Calculated properties

Q: What does r2SCAN+rVV10 give for hexagonal BaBr2 (P-62m)?
A: The average Ba Bader charge is 1.57 e and the average Br Bader charge is -0.79 e.